Formula, Space group, System, Method, Remark, Result
Ge2Si, "C2/m, No. 12", -0.5% biaxial strain in the (001) plane, SCAN, -, total energy per atom referenced to zero strain 0.631 meV atom⁻¹; ⟨σ_∥⟩ (tension positive) -0.884 GPa
Eu2BN2I, "P2_1/m, No. 11", -, PBE+U, -, highest spin moment of any atom 6.730 μB
SnGe, "P6_3mc, No. 186", -, DFT (PBE), without LO-TO splitting, highest optical phonon frequency at Γ 223 cm^-1
GeSi5N8, "Pm, No. 6", "-2.25% uniaxial strain along [001], other dimensions held", DFT (PBE), -, uniaxial tensile stress (negative in compression) -8.804 GPa
TiNi, P-6m2, -, revPBE, -, N(E) within ~0.2 eV of E_F 1.361 states/eV per atom; mean Fermi velocity ⟨v_F⟩ 2.173 10⁵ m/s
Ti5Al2C3, R-3m, -1% biaxial strain in the (10-10) plane, DFT (PBEsol), -, volume 12.7 Å3/atom
Cd4Se3S, "Pm-3m, No. 221", +1% biaxial strain in the (001) plane, DFT (PBEsol), -, volume 21.8 Å3/atom
CrZrNbN3, "I4mm, No. 107", -, SevenNet-0 (machine-learned potential), not the ground state, lowest zone-center optical phonon frequency (negative if imaginary) 72.87 cm^-1
TiMoCo2Si2, Pmc21, -, SevenNet-0 (machine-learned potential), -, formation energy -0.74 eV atom⁻¹
BTiN2Cl, "I-4m2, No. 119", -, GW (G₀W₀@PBE), -, calculated min. direct gap 2.530 eV
Zr4S5Se3, -, sheet, DFT-LDA, -, electron affinity χ 5.52 eV
HfTi2CrN4, "P2/m, No. 10", "+1.6% biaxial strain in the (001) plane, other dimensions held", DFT-LDA, -, N(E) within ~0.2 eV of E_F 0.456 states/eV per atom; near-E_F spin polarization -11.95 %; highest spin moment of any atom 1.406 μB; total energy per atom referenced to zero strain 10.29 meV atom⁻¹; ⟨σ_∥⟩ (tension positive) 10.80 GPa
GaAl4InN6, "P3m1, No. 156", -, r2SCAN+rVV10, -, formation energy -1.24 eV atom⁻¹
ScGa2N3, "P6_3mc, No. 186", on the lattice of Ga2AlN3, DFT (PBE), -, avg. NN distance r_NN 1.926 Å; average nearest-neighbor distance at the 4-coordinate Sc site 1.999 Å
NaTlCl3, Fm-3m, -, DFT (PBEsol), -, hole effective mass m_h* harmonically averaged over directions 0.516 m0
AgCu2Sb, P3m1, -, PBE+D3(BJ), -, calculated band gap 0.00 eV
SnGeSi2O8, "Imm2, No. 44", -, DFT (PBEsol), -, calculated band gap 2.62 eV
Cs2PtI6, Fm-3m, +1.2% biaxial strain in the (001) plane, r2SCAN meta-GGA, -, total energy per atom referenced to zero strain 0.497 meV atom⁻¹; ⟨σ_∥⟩ (tension positive) 0.159 GPa
AlIn4Sb5, "Imm2, No. 44", -, PET-OMAD-S (machine-learned potential), -, Hill-averaged shear modulus G_H 20.86 GPa; Hill-averaged Young's modulus 53.53 GPa
beryllium selenate, "I-4, No. 82", -, LAK, -, calculated min. direct gap 5.486 eV
Al2GaScN4, "Pm, No. 6", "+1.6% biaxial strain in the (001) plane, other dimensions held", PET-MAD-S 1.6 (machine-learned potential), -, total energy per atom referenced to zero strain 7.551 meV atom⁻¹; ⟨σ_∥⟩ (tension positive) 6.327 GPa
AgAuCu2, "Pmm2, No. 25", -1% biaxial strain in the (001) plane, DFT (PBEsol), -, N(E) within ~0.2 eV of E_F 0.276 states/eV per atom; mean Fermi velocity ⟨v_F⟩ 9.587 10⁵ m/s; total energy per atom referenced to zero strain 2.084 meV atom⁻¹; ⟨σ_∥⟩ (tension positive) -2.207 GPa
NbBiK2O6, "Fm-3m, No. 225", -, DFT (PBE), -, volume 14.4 Å3/atom
AlBAs2, "P-6m2, No. 187", -, PBE+D3(BJ), -, crystal density 3.714 g/cm^3; avg. NN distance r_NN 2.196 Å; lattice parameter along the a axis 3.803 Å; average nearest-neighbor distance at the 3-coordinate As site 2.196 Å